{"formula": "Cl_S in free-standing monolayer 1T-HfS2", "xc": "r2SCAN+rVV10", "remark": "depends on the cell's size; a lower bound, as the guest's own compounds aren't counted; not checked against measurements", "neutral dopant formation energy in Hf-rich conditions with Cl2(g) as the Cl reference [eV]": -2.83, "neutral dopant formation energy in S-rich conditions with Cl2(g) as the Cl reference [eV]": -0.23}
{"formula": "dried amorphous SiO2, with strained, exposed Si and 1.4 free OH per nm²", "case": "O atom (bonded to H and C) of intact adsorbed HCOOH, coverage 0.69 per nm²", "xc": "r2SCAN ΔSCF on r2SCAN+rVV10 geometries", "remark": "its lab check passed, but had no case like this; one small patch, and a learned potential made the glass; the surface is metastable, as it has a lower form; at best metastable, as a reacted form is lower; less sure, as electrons probably drifted into a level that the hole pulls down", "BE(O 1s) relative to E_vac of the surface prior to adsorption (single-line experimental calibration) [eV]": 542.60, "O 1s BE shift from the substrate signal [eV]": 4.43, "O 1s final-state shift vs. the substrate line [eV]": 0.71}
{"formula": "amorphous SiOₓ (x = 1.5) containing one interstitial In atom", "case": "Fermi level at the middle of the band gap", "xc": "HSE06 on r2SCAN geometries", "remark": "not checked against measurements; the glass is a bond-switching model", "charge state with the lowest formation energy [e]": 1}
{"formula": "InGaZnO4 quenched into the amorphous state at 270 K ps⁻¹", "case": "In atom (bonded to 5 O; to 6 O without the defect; 2.12 Å from the defect) at an O vacancy (charge +2; the missing O was bonded to 1 In, 1 Ga and 1 Zn; nearest metals Zn at 1.7 Å, In at 2.1 Å, Ga at 2.9 Å, Zn at 3.2 Å and Zn at 3.5 Å)", "xc": "r2SCAN", "remark": "such values missed their lab check, which had only other elements; a learned potential made the glass; includes a lasting rearrangement of the glass", "¹¹⁵In quadrupole coupling C_Q (eQV_zz/h) [MHz]": 170, "electric field gradient asymmetry parameter": 0.47}
{"formula": "bare Ru(0001)", "case": "surface Ru atom (bonded to 9 Ru, and to O of the adsorbate; level with the adsorbate-free surface's top heavy atom; one of 2 alike) beside intact adsorbed acetone, coverage 0.99 per nm²", "xc": "PBEsol ΔSCF on r2SCAN+rVV10 geometries", "Ru 3d5/2 core-level binding energy relative to E_F (calibrated against one experimental peak) [eV]": 279.75, "Ru 3d5/2 BE shift from the substrate signal [eV]": -0.24}
{"formula": "NH3 adsorbed on Si0.5Ge0.5(100)-(2×1), with one H on each dimer atom", "case": "coverage 0.82 per nm², intact", "xc": "RPA@PBEsol//r2SCAN+rVV10", "remark": "not checked against measurements; one random arrangement of the alloy", "binding energy to the surface (negative if bound) [eV]": -0.19}
{"formula": "RuSi", "sg": "Pm-3m, No. 221", "case": "Co_{Si} defect", "xc": "RPBE + defect scattering theory", "remark": "not checked against measurements; may not be converged with the cell's size; the functionals differ widely", "specific residual resistivity (dilute limit) [μΩ cm per at.%]": 13.6}
{"formula": "free-standing ZrO2 slab (parent phase: monoclinic P21/c, orientation: (100), cation layers: 8)", "case": "pristine surface", "xc": "HSE06 on r2SCAN+rVV10 geometries", "remark": "not checked against measurements; the k-mesh can miss a band edge", "electron affinity E_vac − E_C (bulk E_C, avg. of both faces) [eV]": 3.28}
{"formula": "Sn on Ti's site in amorphous TiSi", "case": "mean over sites", "xc": "r2SCAN", "remark": "not checked against measurements; a learned potential made the glass; other atoms move most in some hops; some hops end in hardly any well; sites were chosen for an easy hop of the host's atom", "jump barrier into an adjacent titanium vacancy [eV]": 0.31}
{"formula": "the gas-phase dissociative electron attachment e⁻ + InFI → InF⁻ + I", "xc": "CCSD(T)//ωB97X-D3(BJ)", "remark": "not checked against measurements", "thermochemical reaction threshold ΔE(0 K) [eV]": 0.42}
{"formula": "clean RuAl(110) surface", "case": "Al atom (bonded to 3 N, and to 2 Ru and Al of the surface) of intact adsorbed Al(NMe2)3, adsorbed at an areal density of 1.00/nm²", "xc": "PBEsol ΔSCF on r2SCAN+rVV10 geometries", "remark": "its lab check passed, but had no case like this", "Al 2p3/2 BE shift from the substrate signal [eV]": 1.58}
{"formula": "reaction Co(iPr-amd)2* → Co(iPr-amd)* + iPr-amd* on Al/Co-terminated CoAl(110)", "case": "iPr-amd: N,N'-diisopropylacetamidinate", "xc": "harmonic transition-state theory on optB88-vdW//rev-vdW-DF2", "remark": "the same calculation in rev-vdW-DF2 missed its lab check on barriers; the saddle has no imaginary mode on a rigid slab; the program warned about an electronic state; DFT didn't follow the whole path", "base-10 logarithm of the reactive sticking coefficient at 300 °C": 0.0}
{"formula": "amorphous In-Ga oxide (In:Ga = 1:2)", "case": "O atom (bonded to 3 Ga at 1.86 to 1.96 Å), defect-free, quenched sample 1", "xc": "HSE06 on r2SCAN geometries", "remark": "such values missed their lab check; a learned potential made the glass", "¹⁷O quadrupole coupling C_Q (eQV_zz/h) [MHz]": 5.22}
{"formula": "gaseous InCl2(NH3)⁺", "case": "singlet, cation of: amminedichloroindium", "xc": "ωB97X-D3(BJ)", "Hirshfeld charge on In [e]": 0.83, "partial charge per Cl atom (Hirshfeld) [e]": -0.12, "ammine ligand charge (Hirshfeld) [e]": 0.40}
{"formula": "Pt", "sg": "Fm-3m, No. 225", "case": "B_{i} defect, energetically favored site, boron surrounded by 6 Pt, supplied by B2H6 decomposition giving off H2", "xc": "PBEsol on rescaled r2SCAN geometries", "remark": "the same calculation in r2SCAN missed its lab check on heats of solution; run without spin, though r2SCAN would give the crystal moments", "heat of solution without zero-point correction [eV]": -0.14, "heat of solution with the ZPE correction calculated in r2SCAN [eV]": -0.46}
{"formula": "surface-bound Co(CH3N(CH3)CH2CHN(CH3)CH3) on cobalt (0001)", "xc": "optB88-vdW//rev-vdW-DF2", "remark": "the same calculation in rev-vdW-DF2 missed its lab check", "formation energy relative to Co(s), CH4(g), NH3(g) and H2(g) [eV]": 5.30}
{"formula": "HF2⁻ attack on a Si(OH)3-NHBH2 cluster representing SiBN with Si–N bond rupture in aqueous medium", "case": "extra explicit waters: 3, etchant: 1 M, mechanism: associative", "xc": "PBE0-D3(BJ)/SMD//B3LYP-D4", "remark": "this method missed its lab check; the change with temperature is unreliable; ωB97M-V's Si-N barriers are far below those from measured etch rates", "log10 of the Eyring rate constant per bond (s⁻¹) at 80 °C and 1 M etchant": 0.3}
{"formula": "amorphous In-Ga-Zn oxide (In:Ga:Zn = 4:1:1)", "case": "O atom (bonded to 2 In, 1 Ga and 1 Zn; 2.94 Å from the defect) at interstitial H (charge +1; as a hydroxyl; nearest metals Ga at 2.5 Å, In at 2.5 Å, In at 2.5 Å, Zn at 2.7 Å and In at 3.3 Å)", "xc": "r2SCAN", "remark": "such values missed their lab check; a learned potential made the glass; the sign means little, as η is near 1", "¹⁷O quadrupole coupling C_Q (eQV_zz/h) [MHz]": 2.95, "electric field gradient asymmetry parameter": 0.98}
{"formula": "reactant complex of the gas-phase insertion TiCpCl3 + SiH2 → Ti(SiH2Cl)CpCl2", "case": "2S+1 = 1", "xc": "r2SCAN-D4//ωB97X-D3(BJ)", "remark": "not checked against measurements", "enthalpy relative to the separated reactants at 298 K [kJ mol⁻¹]": -98.3}
{"formula": "amorphous Al2O3 with 7.2 OH per nm²", "case": "MoO2Cl2 adsorbed on a full inhibitor layer of pyrrole (bound by pyrrole + OH* → C4H4N* + H2O; 2.7 per nm²), 1.11 nm² cell, gas at 10 Pa", "xc": "transition-state theory on HSE06-D3(BJ)//r2SCAN+rVV10", "remark": "not checked against measurements; one patch of a glass that a learned potential made; the slab has a lower form; with estimated vibrations", "lg θ_eq for molecular adsorption at 400 °C, with no reactions considered": -5.7}
{"formula": "C", "sg": "Fd-3m, No. 227", "case": "N_{C} defect, charge state -1, free-carrier scattering neglected, defect concentration 1 × 10²⁰ cm⁻³", "xc": "r2SCAN + T-matrix and Boltzmann transport", "remark": "this method missed its lab check on dopants that give free carriers", "k_L (T = 300 K, boundary scattering length 20 nm) [W/mK]": 66.7, "k_L (T = 300 K, boundary scattering length 100 nm) [W/mK]": 197, "k_L (T = 300 K, boundary scattering length 1000 nm) [W/mK]": 461}
{"formula": "H-terminated Si(001)-(2×1) with one subsurface Sn atom directly below the reaction site", "case": "reaction H* + H* → H2(g) (recombinative desorption) at neighbouring atoms of two dimers in one row (Si-H and Si-H), surface supercell of 2.36 nm²", "xc": "ωB97M-V//r2SCAN+rVV10", "remark": "not checked against measurements", "ΔE_rxn (separated products) [eV]": 2.73, "reaction energy with products still adsorbed [eV]": 2.68, "desorption energy of the volatile product [eV]": 0.05}
{"formula": "bixbyite In2O3", "sg": "Ia-3", "case": "interstitial F next to interstitial H, charge +1, spin 1/2, about C1 symmetry, nucleus: In with 6 O at 2.10 to 2.22 Å, 2.22 Å from the atom with the most spin", "xc": "r2SCAN on HSE06 geometries", "remark": "the defect's images may have set the spin's place", "indium-115 quadrupole coupling constant eQV_zz/h [MHz]": -120, "net unpaired spin inside the atomic Voronoi polyhedron [electrons]": -0.001}
{"formula": "polar orthorhombic (Pca21) ZrO2 with Y on 6.25% of the cation sites and Nb on 6.25% of the cation sites", "case": "clamped to the polar phase's (001) plane at 0% biaxial strain, in its own lowest orientation, one quasi-random Zr28Y2Nb2O64 cell", "xc": "LDA", "remark": "not checked against measurements", "shortest edge length of the pseudo-cubic unit cell [Å]": 5.023, "second-longest pseudocubic lattice parameter [Å]": 5.039, "long-axis lattice parameter of the pseudocubic cell [Å]": 5.217}